Simulation summary

[r²SCAN on r²SCAN+rVV10 geometries] amorphous Si₃N₄ surface with 4.3 NH₂ and 4.3 NH groups per nm², C atom (in C6MoO6; bonded to O and Mo; 2.2 Å above the adsorbate-free surface's top heavy atom; one of 4 alike) of reacted Mo(CO)6 (turned into C6H2MoNO6 (with NH2 from the slab, on Si)), at a coverage of 0.86/nm² (remark: one small patch, and a learned potential made the glass; the surface is metastable, as it has a lower form; other products may be lower): ground-state q_Bader(C) = 0.84 e, atoms-in-molecules (AIM) charge on C with the core vacancy present and its charge counted = 0.29 e, screening electrons gained by the adsorbate with the core hole (Bader count, which overstates charge transfer) = 0.12, range of initial-state C 1s core-level shifts among like atoms (max − min) = 0.07 eV
[PBE0-D3(BJ)//ωB97X-D3(BJ)] the gas-phase dissociative electron attachment e⁻ + SnEt4 → SnEt3⁻ + C2H5 (remark: not checked against measurements): thermochemical reaction threshold ΔE(0 K) = 1.13 eV
[LAK on r²SCAN geometries] amorphous indium gallium zinc oxide with an atomic ratio of In:Ga:Zn = 4:2:3, O atom (bonded to 2 In and 2 Zn; 3.82 Å from the defect) at interstitial H (charge +1; as a hydroxyl; nearest metals Zn at 2.4 Å, Zn at 2.5 Å, Ga at 2.6 Å, In at 2.7 Å and In at 2.8 Å) (remark: such values missed their lab check; a learned potential made the glass): electric quadrupole coupling constant C_Q of the O-17 nucleus = 2.78 MHz
[RPBE//rev-vdW-DF2] the reaction CHC* → CH* + C* on Si-terminated tetragonal WSi2(112) (remark: not checked against measurements; the surface itself rearranges): ΔE_rxn (species adsorbed separately) = 0.52 eV
[HSE06 hybrid DFT] sapphire (aluminum(III) oxide), nitrogen-on-oxygen substitution paired with an oxygen vacancy, charge-state-specific ground-state geometry (remark: the supercell may bias an open shell's anisotropy; not checked against measurements): formation energy relative to the unstrained crystal at -1.5% hydrostatic volume strain, defect charge 0 = 60 meV, formation energy relative to the unstrained crystal at +1.5% hydrostatic volume strain, defect charge 0 = -66 meV, formation energy at -2% (001) biaxial strain relative to the unstrained crystal, q = 0 = 93 meV, formation energy at +2% (001) biaxial strain relative to the unstrained crystal, q = 0 = -149 meV, change in defect formation energy at -1% strain under uniaxial stress along [100] for charge state 0, most favorable orientation = -7 meV, change in defect formation energy at +1% strain under uniaxial stress along [100] for charge state 0, most favorable orientation = -42 meV
[PBEsol on HSE06 geometries] HfO2 [Pca21], C on O's site, charge -1, spin 1/2, on the O site with 4 Hf at a mean 2.18 Å, about C1 symmetry, nucleus: O with 3 Hf at 2.02 to 2.16 Å, 2.84 Å from the atom with the most spin (remark: the electron may be partly the host's own): isotropic ¹⁷O hyperfine constant A_iso = -5.37 MHz, ¹⁷O anisotropic hfi parameter (A∥ − a)/2 = -2.88 MHz, ¹⁷O C_Q = 1.44 MHz, net spin within the atom's Voronoi cell = 0.018 electrons
[r²SCAN+rVV10//rev-vdW-DF2] trimolybdenum silicide (210) surface [Pm3̄n, no. 223], outer planes as cut: Si/Mo/Mo4Si/Mo at depths of 0.0/0.5/1.1/1.6 Å (remark: not checked against measurements): specific surface energy (at mid-range chemical potentials) = 3.00 J/m2
[optB88-vdW//PBE0-D3(BJ)] gas-phase reaction CH3CH(CH3)NCCHNC(CH3)CH3 → CH3C(CH3)NCH + CH3CH(CH3)NC (remark: not checked against measurements): enthalpy of reaction at 298 K = 181.8 kJ mol⁻¹
[r²SCAN+rVV10] adsorbate-free Mo (110) facet, C atom (bonded to H and 2 N, and to 2 Mo of the surface) of intact adsorbed 1,2,4-triazole, at a coverage of 0.89/nm²: carbon–hydrogen bond length = 1.10 Å, shortest C–N bond length = 1.42 Å, longest C–N bond length = 1.49 Å, carbon–molybdenum bond distance to the surface = 2.42 Å, z − z(top heavy atom of the adsorbate-free surface) = 1.9 Å
[scalar-relativistic ωB97M-V] isolated neutral Xe–Pt atom pair, head-on approach along the lowest potential curve found, at the stated c.m. energy (remark: not checked against measurements; lacks spin-orbit coupling, which matters here): distance of closest approach at 1 eV = 2.095 Å, distance of closest approach at 3 eV = 1.970 Å, distance of closest approach at 10 eV = 1.770 Å, distance of closest approach at 30 eV = 1.545 Å, distance of closest approach at 100 eV = 1.275 Å
[HSE06-D3(BJ)//r²SCAN+rVV10] wurtzite CoO(0001) with 5.7 bridging OH per nm² (a model of native cobalt oxide), reaction [C2H3O2]* + MoO2Cl2 → Cl* + [C2H3O2]MoO2Cl* at a full inhibitor layer of acetic acid (bound by AcOH + OH* → C2H3O2* + H2O; 5.7 per nm²), A = 1.40 nm² per cell (remark: not checked against measurements; from a constrained structure, not a true saddle): apparent barrier (transition state vs. separated reactants) = -0.58 eV
[HSE06 on r²SCAN geometries] a-InGaZnO₄ (low density, 5.53 g/cc), O atom (bonded to 2 In and 1 Ga at 1.89 to 2.20 Å), quenched sample no. 1, free of defects (remark: such values missed their lab check; a learned potential made the glass): electric quadrupole coupling constant C_Q of the O-17 nucleus = 5.33 MHz
[B3LYP-D4/C-PCM] H₃PO₄-assisted hydrolysis of the Si–O bond in Si(CH₃)(OH)₂-OSi(OH)₃ (a low-k organosilicate cluster model) in aqueous solution, 3 additional explicit water molecules, 1 M etchant, direct pathway without adduct formation (remark: this method missed its lab check): free energy rise between the two structures that determine the ωB97M-V barrier (25 °C) = 83.1 kJ mol⁻¹
[rev-vdW-DF2] Si(110) covered with hydrogen except at the reacting site, band of the umbrella of GeH3 bonded to Si (one mode per cell) at the reacting site after the step GeH4(g) → GeH3* + H* (at two bonded surface atoms (bare Si and bare Si)), in-plane cell area of 1.3 nm² (remark: the product may have lower forms): harmonic vibrational wavenumber ν̃ = 757 cm-1
[r²SCAN+rVV10 on r²SCAN geometries] extra indium atom in fluorosilicate glass (SiOF) with F content of 7%, charge state +1, averaged over cells (remark: not checked against measurements; the glass is a bond-switching model): diffusion barrier for 10 Å of travel starting at the global-minimum site = 1.07 eV
[LAK on r²SCAN geometries] amorphous In-Ga-Zn oxide (In:Ga:Zn = 5:1:6), In atom (with a share of the trapped electrons; neighbours O at 2.07, 2.11, 2.16 and 2.29 Å; nearest metal Zn at 2.69 Å; 2.02 Å from the defect) at an O vacancy (charge 0; the missing O was bonded to 2 In and 2 Zn; nearest metals Zn at 1.7 Å, In at 1.8 Å, In at 2.0 Å, Zn at 2.4 Å and Zn at 3.1 Å) (remark: such values missed their lab check, which had only other elements; a learned potential made the glass): ¹¹⁵In quadrupolar coupling constant C_Q = -208 MHz, EFG tensor asymmetry = 0.76
[DD-r²SCAN] quartz (silicon(IV) oxide) [P3₂21, no. 154], cadmium-on-silicon substitution, spin magnetic moments of 1 and 0 μB in charge states +1 and 0, respectively (remark: it has rearranged away from the named sites; the same atoms are lower as another defect; such values missed their lab check): Franck–Condon shift d_FC in charge state +1, from the geometry of charge state 0 = 1.57 eV, dimensionless Huang–Rhys coupling constant S for the defect relaxing in charge state +1 from its charge 0 geometry = 58, accepting-mode phonon energy ħΩ for charge state +1, along the +1/0 configuration coordinate = 22 meV, Franck–Condon shift d_FC in charge state 0, from the geometry of charge state +1 = 1.72 eV, dimensionless Huang–Rhys coupling constant S for the defect relaxing in charge state 0 from its charge +1 geometry = 53, accepting-mode phonon energy ħΩ for charge state 0, along the +1/0 configuration coordinate = 28 meV
[HSE06-D3(BJ)//r²SCAN+rVV10] amorphous TiO₂ with 4.1 OH per 100 Å² of surface, reaction C2H3O2* + H2O → AcOH + OH* at a full inhibitor layer of acetic acid (bound by AcOH + OH* → C2H3O2* + H2O; 4.1 per nm²), A = 1.46 nm² per cell (remark: r2SCAN+rVV10 missed its lab check on layers' densities and losses; one patch of a glass that a learned potential made): apparent barrier (transition state vs. separated reactants) = -0.64 eV, energy change of reaction from isolated reactants to adsorbed products = -0.70 eV, E(separated products) − E(separated reactants) = 0.54 eV, energy of desorption of the volatile product = 1.24 eV
[r²SCAN ΔSCF] amorphous In-Ga-Zn oxide (In:Ga:Zn = 3:1:1), In atom (neighbours O at 2.06, 2.17, 2.20 and 2.44 Å; H at 1.75 Å; nearest metal Zn at 3.07 Å; 1.75 Å from the defect) at an O vacancy holding two H (charge 0; as two H on metals; the missing O was bonded to 1 In and 3 Zn; nearest metals Zn at 1.9 Å, Zn at 2.1 Å, In at 2.1 Å, Zn at 2.8 Å and Zn at 3.3 Å) (remark: not checked against measurements; a learned potential made the glass): In 3d chemical shift in binding energy, referenced to the average of all In sites in the defect-free film = 0.25 eV
[HISS] O dangling bond (backed by two Al) near the interface of amorphous Al₂O₃ on monolayer MoS₂, 2.0 Å into the a-Al₂O₃ from interface 2 (remark: one site in one model; the defect moves or rebonds away from this site; the same calculation in HSE06 missed its lab check): CTL (+1/0) referenced to the VBM of single-layer MoS₂ = 0.38 eV
[PBE0-D3(BJ)//ωB97X-D3(BJ)] gas-phase dissociation Si(iPr)Cl2 → Si(iPr)Cl + Cl (remark: not checked against measurements): ΔE_diss(0 K) = 3.59 eV
[r²SCAN+rVV10] monoclinic Hf₀.₅Zr₀.₅O₂, space group P21/c, with Ga on 12.5% and Ta on 12.5% of cation sites, stress-free, Hf₁₂Zr₁₂Ga₄Ta₄O₆₄ SQS supercell, one configuration (remark: not checked against measurements): smallest of the three pseudocubic lattice parameters = 5.069 Å, median of the three pseudocubic lattice parameters = 5.106 Å, longest cell edge in the pseudocubic setting = 5.296 Å
[ωB97M-V//PBE0-D3(BJ)] gas-phase reaction As(SiH3)Cl2 → AsCl2 + SiH3: bond-breaking enthalpy at 298 K = 237.0 kJ mol⁻¹, Gibbs free energy change of the reaction at 298 K and 1 bar = 190 kJ mol⁻¹, Gibbs free energy change of the reaction at 500 K and 1 bar = 158 kJ mol⁻¹, Gibbs free energy change of the reaction at 700 K and 1 bar = 127 kJ mol⁻¹
[r²SCAN+rVV10] Al/Nb co-substituted Pca2₁ ZrO₂ (Al on 12.5% of cation sites, Nb on 12.5% of cation sites), at zero stress, single quasirandom Zr₂₄Al₄Nb₄O₆₄ supercell without domain walls, tensor axes: 1 long axis, 3 along P (P = 0 in fluorite) (remark: not checked against measurements; uncertain, as one strain is very soft): piezoelectric modulus d33 = -2.9 pm/V, piezoelectric modulus d31 = -11.6 pm/V, piezoelectric modulus d32 = -2.4 pm/V, piezoelectric modulus d15 = -11.5 pm/V, piezoelectric modulus d24 = 9.6 pm/V